Computed values

- YFe10Si2 [Immm]: DFT (r2SCAN) theoretical band gap 0.00 eV
- Ga2Se5 [C2/c]: HSE06+D3 theoretical band gap 2.16 eV
- BiNiIO$_{6}$ [P$\bar{3}$1c, #163]: hybrid DFT (HSE06) theoretical band gap 2.99 eV
- Zn(N$_{3}$)$_{2}$ [C2, #5]: r2SCANh theoretical band gap 4.84 eV